First-principles data

Task: estimate the optB88-vdW//r2SCAN+rVV10 result for the reaction HfCl4 → HfCl3* + Cl* at a full inhibitor layer of ethanethiol (bound by EtSH → C2H5S* + ½ H2; 6.1 per nm²) on clean (111) facet of Cu (1.48 nm² surface unit cell) (remark: not checked against measurements; a product has no bond to the surface, and might desorb; includes a rearrangement of the surface; the inhibitors move aside, over an unknown barrier).
Answer: ΔE_rxn (separated reactants → adsorbed products) -0.10 eV

Q: What does HSE06-D3(BJ)//r2SCAN+rVV10 give for the reaction O-H* + MoO2(acac)2 → O-MoO(OH)(acac)2* (MoO2(acac)2 = bis(acetylacetonato)dioxomolybdenum) on β-phase Si3N4(0001) covered by 6.0 OH and 6.0 NH per nm² (1.50 nm² surface unit cell) (remark: not checked against measurements; the slab has a lower form)?
A: The ΔE_rxn (separated reactants → adsorbed products) is -0.57 eV.

Task: estimate the r2SCAN result for an O vacancy with added 2 H near the interface of amorphous Al2O3 on amorphous InGaZnO4 (1.4 Å into the amorphous Al2O3 from interface 2) (remark: one site in one model; a nearby site is lower; a lower state of another sort isn't counted; a lower structure may be missing; the passivant doesn't stay bonded at the defect; includes a wider rearrangement of the stack; an unsure charge correction; not checked against measurements).
Answer: energy released on binding 2 free H atoms, for EF = E_VBM of amorphous InGaZnO4 8.63 eV, total binding energy with respect to 2 isolated H atoms (positive = stable), Fermi level at the middle of the a-InGaZnO4 band gap 7.12 eV and −ΔE for the capture of 2 free H atoms, EF at the CBM of a-InGaZnO4 5.61 eV

Task: estimate the r2SCAN result for the Mo/TaN/Mo via interface, bcc Mo(110) on both sides, with 15 atomic planes of Ta-terminated rock-salt TaN(111) (stack listed bottom to top, 6:5:6 surface unit cells, maximum strain 0.9%, twist between close-packed rows of successive crystals 19° then 19°) (remark: an idealized interface; a layer is distorted or partly rebuilt).
Answer: interlayer spacing between the TaN and the upper Mo 2.39 angstrom, d_min(N-Mo) between the TaN and the top Mo 3.75 angstrom and d_min(Ta-Mo) between the TaN and the top Mo 2.63 angstrom

Q: What does HSE06 (partly with r2SCAN force constants) + T-matrix and Boltzmann transport give for Cr on Ga's site in wurtzite GaN (space group P63mc) (charge +1, 2 unpaired electrons, no free-carrier scattering, 1e20 defects/cm³, averaged over directions) (remark: the same calculation in r2SCAN missed its lab check on dopants that give free carriers; the defect's scattering is probably a little low; leaves out scattering by the defect's spin or reorientation; the change in the bonds probably reaches beyond the atoms calculated; from a small supercell, whose images affect the defect strongly)?
A: The lattice thermal conductivity at room temperature with a boundary scattering length of 20 nm is 19.5 W/mK, the lattice thermal conductivity at room temperature with a boundary scattering length of 100 nm is 50.4 W/mK and the lattice thermal conductivity at room temperature with a boundary scattering length of 1000 nm is 110 W/mK.

Q: What does transition-state theory on r2SCAN+rVV10 give for the reaction Ru(EtCp)2 → C14H17Ru* + H* (by C-H scission; Ru(EtCp)2 = bis(ethylcyclopentadienyl)ruthenium) at a full inhibitor layer of 2,2,6,6-tetramethyl-3,5-heptanedione (enol) (bound by Hthd → C11H19O2* + ½ H2; 1.9 per nm²), less one molecule per cell, on clean (0001) facet of Ru (1.57 nm² supercell, gas pressure 10 Pa) (remark: not checked against measurements; the inhibitors move aside, over an unknown barrier; with estimated vibrations)?
A: The Arrhenius activation energy of the reaction from the adsorbed state at 250 °C is 0.85 eV, the log10(ν / s⁻¹) of the reaction out of the adsorbed state at 250 °C is 13.1, the log10 of the rate constant from the adsorbed state in s⁻¹ at 250 °C is 4.9, the common logarithm of the rate coefficient for the reverse process (per second) at 250 °C is 6.3 and the log10 of the reactive sticking coefficient at 250 °C is 0.0.

Q: What does rev-vdW-DF2//r2SCAN+rVV10 give for tricarbonyl(trimethylenemethane)ruthenium adsorbed on a full inhibitor layer of (dimethylamino)trimethylsilane (bound by SiMe3(NMe2) + H* → SiC3H9* + C2H7N; 2.8 per nm²) on a-SiO2 with a surface OH coverage of 4.1 per nm² (1.45 nm² surface unit cell) (remark: not checked against measurements; one patch of a glass that a learned potential made; the slab has a lower form)?
A: The E_ads of the molecule (negative = bound) is -0.45 eV.

Q: What does PBE0-D3(BJ) on r2SCAN+rVV10 geometries give for one Ne atom in amorphous BN with sp² bonding (remark: not checked against measurements; the glass is a bond-switching model; in some cells counted from a lower form of the glass)?
A: The solution energy at the most stable site (relative to the free gas, negative if bound, median of 5 cells) is -0.09 eV.

Task: estimate the transition-state theory on rev-vdW-DF2//r2SCAN+rVV10 result for the reaction MoO2Cl2 → MoO2Cl* + Cl* on clean (110)-oriented NiAl surface (0.92 nm² supercell, gas pressure 10 Pa) (remark: this method missed its lab check on sticking probabilities; a higher saddle may lie on the way; a structure isn't fully relaxed; the product can fall back, so it assumes a further step that takes 1 s).
Answer: log10 of the net rate per site in s⁻¹ at 150 °C, for this reaction in the absence of competing ones -0.1, log10 of the net rate per site in s⁻¹ at 250 °C, for this reaction in the absence of competing ones 0.0, log10 of the net rate per site in s⁻¹ at 350 °C, for this reaction in the absence of competing ones 0.1 and log10 of the net rate per site in s⁻¹ at 450 °C, for this reaction in the absence of competing ones 0.2

Task: estimate the RPBE//PBE0-D3(BJ) result for the gas-phase reaction AlHF2 → AlF + HF (remark: the same calculation in ωB97M-V missed its lab check).
Answer: molar enthalpy of reaction at 298 K 209.9 kJ/mol

Task: estimate the HSE06 ΔSCF on r2SCAN+rVV10 geometries result for a surface Al atom (bonded to 4 O, and to Cl of the adsorbate; 1.0 Å below the adsorbate-free surface's top heavy atom) beside reacted SiCl4 (split into Cl2Si (on O) and 2 × Cl (on Al)) on bare amorphous Al2O3 (coverage 0.90 per nm²) (remark: its lab check passed, but had no case like this; one small patch, and a learned potential made the glass; other products may be lower).
Answer: Al 2p3/2 binding energy shift relative to the substrate peak 0.75 eV

Q: What does scalar-relativistic r2SCAN give for a pair of neutral Ne and Ga atoms in vacuum (stationary Ne atom bombarded by Ga at the stated lab energy, classical treatment, repulsive wall only, lowest state found) (remark: not checked against measurements)?
A: The stopping cross section due to elastic nuclear collisions at 446 eV is 418 eV Å², the stopping cross section due to elastic nuclear collisions at 1337 eV is 739 eV Å², the stopping cross section due to elastic nuclear collisions at 4455 eV is 1150 eV Å² and the stopping cross section due to elastic nuclear collisions at 13365 eV is 1580 eV Å².

Q: What does PBEsol at r2SCAN's lattice give for interstitial carbon (C_i) in β-gallium oxide (charge 0, at a 3-fold site of O, C1 symmetry, local vibrational mode: the 2nd highest of 2, an asymmetric Ga-C-Ga stretch) (remark: its lab check passed, but had no case like this)?
A: The mode frequency (harmonic) is 853 cm⁻¹.

Q: What does ωB97M-V//ωB97X-D3(BJ) give for the gas-phase electron-impact dissociative ionization MoOCl(OH) + e⁻ → Cl⁺ + MoO(OH) + 2e⁻ (remark: not checked against measurements)?
A: The thermochemical threshold Eth(0 K) is 17.33 eV.

Q: What does r2SCAN+rVV10 give for Nb adatom on free-standing O-doped 1H-MoS2 monolayer (one upper-face S replaced by O) (in its adsorbed configuration, reached from the upper face) (remark: this method missed its lab check)?
A: The z (mid-plane of the sheet = 0) is 2.18 angstrom.

Q: What does DD-r2SCAN give for Au on Hf's site in HfZrO4 (space group Pc) (an ordered alloy, in its lowest form at each charge) (remark: not checked against measurements)?
A: The lowest eigenvalue of the elastic dipole tensor in charge state -1, with the Fermi level at the VBM (positive for lattice expansion) is -8.7 eV, the elastic dipole P_mid (intermediate eigenvalue, positive for outward expansion of the crystal), charge -1, EF = VBM is 1.3 eV and the elastic dipole tensor, max. principal value (q = -1, EF at VBM, > 0 for expansion) is 10.3 eV.

Q: What does optB88-vdW//r2SCAN+rVV10 give for the reaction MoCl5 → MoCl4* + Cl* at a full inhibitor layer of 1,2,4-triazole (bound by triazole → C2H2N3* + ½ H2; 5.6 per nm²), less one molecule per cell, on clean (100)-oriented TiN surface (1.78 nm² surface unit cell) (remark: not checked against measurements)?
A: The ΔE_rxn (separated reactants → adsorbed products) is -2.70 eV.

Q: What does ωB97M(2)//PBE0-D3(BJ) give for the gas-phase reaction TaEtF4 → TaEtF3 + F?
A: The BDE_298 is 591.9 kJ/mol.

Task: estimate the HSE06-D3(BJ)//r2SCAN+rVV10 result for the ligand transfer O* + MoF6 → O-MoF5* + F*, which hands F to a top Hf atom (originally bonded to 6 O) on bare monoclinic HfO2(-111) (1.31 nm² cell) (remark: not checked against measurements; a higher saddle may lie on the way).
Answer: activation energy from the adsorbed state 0.19 eV, energy of the TS referenced to the separated reactants -2.58 eV and energy barrier for the back reaction 0.47 eV

Task: estimate the ωB97M-V//ωB97X-D3(BJ) result for gaseous BHF⁻ (anion of: fluorohydridoboron).
Answer: GS spin multiplicity 1

Q: What does harmonic transition-state theory on rev-vdW-DF2 give for the reaction Al(C2H5)* → Al* + C2H5* on Al-terminated γ-TiAl(110) (remark: this method missed its lab check on barriers)?
A: The log10 of the forward rate constant in s⁻¹ at 200 °C is 0.3, the log10 of the forward rate constant in s⁻¹ at 300 °C is 2.4, the log10 of the forward rate constant in s⁻¹ at 400 °C is 3.9 and the log₁₀(k_−1/s⁻¹), reverse step, per site with θ = 1 for each reacting adsorbate, T = 300 °C is 11.4.

Q: What does ωB97M-V//ωB97X-D3(BJ) give for the gas-phase dissociation ZrCl(OMe)2 → Zr(OMe)2 + Cl (remark: not checked against measurements; a ground state's spin is unsure; spin-contaminated)?
A: The dissociation energy at 0 K is 5.44 eV.

Q: What does r2SCAN+rVV10 give for one NH3 molecule in amorphous SiBCN with 8 at.% H (Si28B24N54C8H10 model) (migration saddle point at a single cell's bottleneck, within a ring of 3 Si, 4 B, 1 C and 6 N, nearest atom of the unperturbed glass 1.67 Å from the center, H–N the shortest contact at 1.84 Å) (remark: the glass is a bond-switching model; for the intact gas, which may also react with the glass; a lower path may be missing)?
A: The maximum guest harmonic frequency in the frozen-host approximation is 3620 cm⁻¹, the rigid-host harmonic frequency ω of guest mode 2 (in descending order of frequency) is 3530 cm⁻¹, the rigid-host harmonic frequency ω of guest mode 3 (in descending order of frequency) is 3430 cm⁻¹, the 4th largest harmonic wavenumber of the guest species with the host immobilized is 1720 cm⁻¹, the 5th largest harmonic wavenumber of the guest species with the host immobilized is 1640 cm⁻¹ and the 6th largest harmonic wavenumber of the guest species with the host immobilized is 1110 cm⁻¹.

Q: What does a collision-limit estimate on ωB97M(2)//PBE0-D3(BJ) give for the gas-phase reaction Hf(NMe2)3(Me-amd) → Hf(NMe2)2(Me-amd) + NMe2 (Me-amd: N,N'-dimethylacetamidinato) (remark: not checked against measurements)?
A: The upper bound on log10(k∞/s⁻¹) at 200 °C is -23.3, the upper bound on log10(k∞/s⁻¹) at 300 °C is -15.7 and the upper bound on log10(k∞/s⁻¹) at 400 °C is -10.4.

Q: What does r2SCAN give for Nb5Ga13 (space group Cmmm) (r2SCAN-optimized geometry with lattice parameters c < a < b)?
A: The ballistic conductance per unit area across the (001) plane is 0.326 ×10¹⁵ S/m², the ballistic conductance per unit area across the (100) plane is 0.274 ×10¹⁵ S/m², the ballistic conductance per unit area across the (010) plane is 0.175 ×10¹⁵ S/m², the ballistic conductance per unit area across the (110) plane is 0.273 ×10¹⁵ S/m², the ballistic conductance per unit area across the (101) plane is 0.291 ×10¹⁵ S/m² and the ballistic conductance per unit area across the (011) plane is 0.325 ×10¹⁵ S/m².

Q: What does rev-vdW-DF2 give for a single Ru adatom on diamond(111), with one H on each top C atom (remark: the same calculation in r2SCAN+rVV10 missed its lab check on barriers; it has partly or wholly broken a bond of the surface; assumes that the spin changes freely along the path)?
A: The hopping diffusion barrier E_hop along the lowest-barrier direction is 0.317 eV.

Task: estimate the TASK on r2SCAN geometries result for bulk SiGe (F-43m) in which 0.926% of the silicon sites are occupied by tin (impurity density 2.2×10²⁰ cm⁻³) (long-range-ordered alloy, regularly spaced neutral dopants, constrained to the pristine r2SCAN cell, no SO coupling) (remark: not checked against measurements).
Answer: M_rms·V_cell for dopant scattering of electrons (q = 0.38 Å⁻¹, states 0.00 eV from Ec) 35 eV Å³

Q: What does r2SCAN-D4//ωB97X-D3(BJ) give for the EI fragmentation pathway NiO + e⁻ → Ni⁺ + O + 2e⁻ (gas phase) (remark: not checked against measurements; the double hybrid and the other functionals disagree)?
A: The thermochemical threshold Eth(0 K) is 12.57 eV.

Task: estimate the r2SCAN on r2SCAN+rVV10 geometries result for the reaction Si-Si + NH3 → Si-NH2 + H-Si of one molecule with one Si-Si bond in amorphous SiC:H dielectric whose H atomic fraction is 42% (represented by Si40C44H60) (avg. over 3 typical bond sites) (remark: barely checked against measurements; the glass is a bond-switching model; probably about 0.2 eV too low, to judge by coupled cluster on molecules; many such bonds gave no path; at some sites the attacked bond doesn't fully break).
Answer: ΔE‡ (relative to the separated gas molecule and glass) 3.11 eV and activation energy relative to the molecule's lowest-energy state next to the bond 2.55 eV

Q: What does HSE06 give for a vacancy of O next to a vacancy of O in rutile GeO2 (space group P42/mnm) (in its lowest form at each charge) (remark: not checked against measurements)?
A: The lowest eigenvalue of the elastic dipole tensor in charge state +2, with the Fermi level at the VBM (positive for lattice expansion) is -8.7 eV, the elastic dipole P_mid (intermediate eigenvalue, positive for outward expansion of the crystal), charge +2, EF = VBM is 1.9 eV and the elastic dipole tensor, max. principal value (q = +2, EF at VBM, > 0 for expansion) is 14.9 eV.

Q: What does RPBE + Boltzmann transport with electron-phonon scattering give for ZrCd (space group P4/nmm) (remark: the same calculation in r2SCAN missed its lab check on Hall coefficients for a constant mean free path)?
A: The 295 K ordinary Hall coeff. (low field, B along a, − for electrons, + for holes) is 4.89 ×10⁻¹⁰ m³/C, the 295 K low-field ordinary Hall coefficient (B along c, electrons negative, holes positive) is 1.02 ×10⁻¹⁰ m³/C, the low-field ordinary Hall constant at 295 K, averaged over field directions (positive if hole-like) is 3.60 ×10⁻¹⁰ m³/C and the phonon-limited Hall mobility at 295 K from direction-averaged transport coefficients is 13 cm² V⁻¹ s⁻¹.

Q: What does LAK on r2SCAN geometries give for an O atom (bonded to 1 Ga and 2 Zn; 3.77 Å from the defect) at an O vacancy (charge 0; the missing O was bonded to 1 Ga and 3 Zn; nearest metals Ga at 1.6 Å, Zn at 1.8 Å, Zn at 2.5 Å, Zn at 2.7 Å and Ga at 3.6 Å) in a-GaZnO (Ga:Zn = 1:1) (remark: such values missed their lab check; a learned potential made the glass)?
A: The ¹⁷O quadrupole coupling C_Q (eQV_zz/h) is 4.77 MHz.